DFT results

At the hybrid DFT (HSE06) level, the PbO₂ (1 0 0) surface [Pnma, orthorhombic] (12.2 Å thick layer) (remark: doubtful: this k-mesh is coarse for a metal) shows an EA of 7.16 eV.

At the vdW-DF-C09 level, a sheet of BiAsSe3 [R3m] (1 layer) shows an EA of 4.91 eV.

At the SCAN level, the (100) surface of B5P2AsSb2 [C2] (11.5 Å film) shows an EA of 4.53 eV.

According to DFT (r2SCAN), the SrH₄N₂ (0 0 1) surface [I4₁/amd, tetragonal] (13.6 Å thick layer) has an EA of 1.52 eV.

According to DFT (r2SCAN), the Ca₃W₂N₆ (1 0 1) surface [I4/mmm, tetragonal] (7.6 Å thick layer) has an EA of 3.17 eV.

At the DFT (PBEsol) level, the SrTcO₃ (1 0 0) surface [C2/m, monoclinic] (12.2 Å thick layer) shows an EA of 3.12 eV.

At the DFT (r2SCAN) level, a nanosheet of TiS₂ shows an EA of 5.77 eV.

According to DFT (PBEsol), the orthorhombic LuAlO₃ (0 0 1) surface (10.2 Å thick layer) has an EA of 2.79 eV.

At the HISS+SOC level, the CdHg₂S₃ (1 0 0) surface [I4̄m2, tetragonal] (8.3 Å thick layer) shows an EA of 4.38 eV.

At the DFT (r2SCAN) level, the ThIrBi (1 1 0) surface [F4̄3m, cubic] (4.8 Å thick layer) shows an EA of 3.03 eV.

At the r²SCAN+SOC level, the YScAl₂N₄ (112̄0) surface [R3m, rhombohedral] (4.7 Å thick layer) shows an EA of 2.31 eV.

At the vdW-DF2 level, the ScIn₃S₆ (0 1 0) surface [P2₁/m, monoclinic] (5.7 Å thick layer) shows an EA of 5.57 eV.

At the DFT (LDA) level, a nanosheet of Zr₃Ti₂S₁₀ [C2/m, monoclinic] (1-layer-thick film) shows an EA of 5.87 eV.

According to DFT (PBEsol), the K₂HSBr (0 1 0) surface [P2₁/m, monoclinic] (12.0 Å thick layer) has an EA of 1.76 eV.

At the DFT (r2SCAN) level, the NaCl-type GaN (1 1 0) surface (13.4 Å thick layer) shows an EA of 4.61 eV. In experiments on GaN (P63mc), the electron affinity is 4.1 eV.

According to HSE12, the RbCaCl₃ (1 0 0) surface [P4/mbm, tetragonal] (11.1 Å thick layer) has an EA of 1.78 eV.